Computed values

tetragonal TiAl2 (I41/amd), Sb_Al (next to 8 Al and 4 Ti), on 1 of 16 sublattice sites; DFT-r2SCAN; substitution energy 1.3 eV
monoclinic BeGePAs (Cc), Si_P, on 1 of 8 sublattice sites; MACE-MPA-0+D3(BJ) (machine-learned potential); substitution energy 1.2 eV
hexagonal β-CuCNS, Rh_Cu, on 1 of 8 sublattice sites; DFT-PBEsol; substitution energy 1.7 eV
Sc2TiO5 (Cmc21), Ca substituting for Sc (site 1 of 2), 1 in 12; DFT-r2SCAN; substitution energy 4.5 eV
tetragonal Sc2Pt8As (P4/mmm), Ge_As, on 1 of 4 sublattice sites; SevenNet-l3i5 (machine-learned potential); substitution energy -0.4 eV
TaNbW2C3 (R3m), Si substituting for C (site 3 of 3), 1 in 12; DFT-r2SCAN; substitution energy 3.1 eV
TiCu2Al (Fm-3m), Ni substituting for Al, 1 in 8; SevenNet-0 (machine-learned potential); substitution energy 0.6 eV
ScZn2Ga2 (I4/mmm), Tl substituting for Ga, 1 in 10; DFT-HSE06; substitution energy 1.2 eV
La4AlSn3 (Pmm2), Ge substituting for Al, 1 in 4; DFT-r2SCAN; substitution energy -0.8 eV
triclinic Pd2F5 (P-1), O_F (site 2 of 3), on 1 of 20 sublattice sites; SevenNet-l3i5 (machine-learned potential); substitution energy 1.9 eV
monoclinic Rb4AuICl2 (P2/m), Br_Cl (site 2 of 2), on 1 of 8 sublattice sites; DFT-PBEsol; substitution energy 0.2 eV
monoclinic Sr2Cr3As2O2 (C2), Te_As, on 1 of 8 sublattice sites; DFT-HSE06 (remark: doubtful: it includes the strain energy of another functional's geometry); substitution energy -0.1 eV